{"formula": "loss of one ligand from Ru(acac)2* to give Ru(acac)* + acac* on Ru(10-15)", "case": "acac: acetylacetonate", "xc": "optB88-vdW//rev-vdW-DF2", "remark": "the same calculation in rev-vdW-DF2 missed its lab check; the barrier may be too low, as DFT didn't follow the whole path", "energy barrier for the surface reaction from the adsorbed initial state [eV]": 0.30}
{"formula": "the reaction Zn(C2H5)F* → Zn(C2H5)* + F* on Rh(111)", "xc": "rev-vdW-DF2", "remark": "this method missed its lab check", "energy barrier for the surface reaction from the adsorbed initial state [eV]": 0.23, "transition-state energy referenced to the vapor-phase reactant [eV]": -1.06}
{"formula": "the reaction CH3N(CH2)CH3* → CH3N(CH)CH3* + H* on Ni-terminated δ-Ni2Si(100) (axes b < a < c)", "xc": "r2SCAN+rVV10//rev-vdW-DF2", "remark": "the same calculation in rev-vdW-DF2 missed its lab check", "energy barrier for the surface reaction from the adsorbed initial state [eV]": 0.80}
{"formula": "surface reaction SiCl3_ads → SiCl2_ads + Cl_ads on tetragonal MoSi2(110) terminated by both Mo and Si atoms", "xc": "rev-vdW-DF2", "remark": "this method missed its lab check", "energy barrier for the surface reaction from the adsorbed initial state [eV]": 0.05}
{"formula": "the reaction cyclo[CH(SiCl)CHCHCHCH]* → (Cp)* + SiCl* on Si-terminated NiSi2(111)", "xc": "rev-vdW-DF2", "remark": "this method missed its lab check", "energy barrier for the surface reaction from the adsorbed initial state [eV]": 0.72}
{"formula": "reaction AlH2(hfac)* → AlH(hfac)* + H* on Al-terminated θ-CuAl2(001)", "case": "hfac: hexafluoroacetylacetonate", "xc": "r2SCAN+rVV10//rev-vdW-DF2", "remark": "the same calculation in rev-vdW-DF2 missed its lab check", "energy barrier for the surface reaction from the adsorbed initial state [eV]": 0.34, "transition-state energy referenced to the vapor-phase reactant [eV]": -2.69}
{"formula": "CH3 transfer from adsorbed Si(CH3)(OC(CH3)(CHC(CH3)(O))) to the Ni(111) surface leaving adsorbed SiOC(CH3)(CHC(CH3)(O))", "xc": "RPBE//rev-vdW-DF2", "energy barrier for the surface reaction from the adsorbed initial state [eV]": 1.46}
{"formula": "loss of one H atom from adsorbed NH3 to the Mo(110) surface, leaving NH2* and H*, at a NH precoverage of 12.5 per nm²", "case": "in-plane cell area 1.12 nm²", "xc": "RPBE//rev-vdW-DF2", "energy barrier for the surface reaction from the adsorbed initial state [eV]": 1.12, "E_a of the reverse step, with the products adsorbed apart as the reference [eV]": 1.36, "transition-state energy referenced to the vapor-phase reactant [eV]": 1.22, "change in transition-state energy from the clean surface, with both energies relative to the gas [eV]": 0.96}
{"formula": "Si–Cl bond scission (SiCl* → Cl* + Si*) on Si-terminated C54-TiSi2(111)", "xc": "optB88-vdW//rev-vdW-DF2", "remark": "the same calculation in rev-vdW-DF2 missed its lab check", "energy barrier for the surface reaction from the adsorbed initial state [eV]": 0.38}
{"formula": "CH2C(O)CHC(O)O(a) → CH2C(O)CHCO(a) + O(a) on the Cu(111) facet", "xc": "optB88-vdW//rev-vdW-DF2", "remark": "the same calculation in rev-vdW-DF2 missed its lab check", "energy barrier for the surface reaction from the adsorbed initial state [eV]": 1.04}
{"formula": "the reaction Mo(NH2)Cl* → Mo(NH)Cl* + H* on Mo/N-terminated β-Mo2N(001)", "xc": "RPBE//rev-vdW-DF2", "remark": "the program warned about an electronic state", "energy barrier for the surface reaction from the adsorbed initial state [eV]": 1.25}
{"formula": "surface step Al(Me-amd)(CH3)* → Al(CH3)* + Me-amd* on the Al/Sc-terminated Al3Sc(111) surface", "case": "Me-amd: N,N'-dimethylacetamidinate", "xc": "r2SCAN+rVV10//rev-vdW-DF2", "remark": "the same calculation in rev-vdW-DF2 missed its lab check; DFT didn't follow the whole path", "energy barrier for the surface reaction from the adsorbed initial state [eV]": 0.42}